Compound	Method	Shortest interatomic distance to Rh at the equilibrium adsorption site (lowest in energy) [angstrom]	Perpendicular height over the clean surface's highest atom, in the most favorable site [angstrom]	Bader charge at the most stable site [e]	Unsigned Hirshfeld spin moment of the adatom in its ground-state adsorption site [μB]	Energy in the hcp hollow less that in the fcc hollow [eV]
isolated Ti adatom on strained Rh(111) (in-plane εxx = εyy = −1.5%)	PBEsol	2.29	1.72	1.16	0.00	-0.202